Calculated properties

DFT (r2SCAN) predicts that interstitial hydrogen in amorphous indium lanthanum oxide (In:La = 5:1) (q = +1, hydroxyl with O–In = 2.27 Å and O–La = 2.35 Å, next O at 1.66 Å from H) (remark: a learned potential made the glass; this method's wavenumbers just missed their lab check) has an O-H stretching frequency in the harmonic approximation of 3205 cm^-1, a d(O–H) of 0.987 Å and a Bader charge on H of 0.60 e.
DFT (r2SCAN) gives interstitial hydrogen in amorphous indium tantalum oxide (In:Ta = 5:1) (q = -1, O–H group with O–In = 2.07, 2.22, 2.46 Å and H···O = 1.55 Å to the next O) (remark: a learned potential made the glass; this method's wavenumbers just missed their lab check) an O-H stretching frequency in the harmonic approximation of 2770 cm^-1, a d(O–H) of 1.012 Å and a Bader charge on H of 0.62 e.
DFT (r2SCAN) gives interstitial hydrogen in amorphous indium magnesium oxide (In:Mg = 5:1) (charge -1, hydroxyl O bonded to Mg at 2.13 and 2.16 Å and In at 2.29 Å, next O at 2.37 Å from H) (remark: a learned potential made the glass; this method's wavenumbers just missed their lab check) an O-H stretching frequency in the harmonic approximation of 3771 cm^-1, a d(O–H) of 0.963 Å and a Bader charge on H of 0.52 e.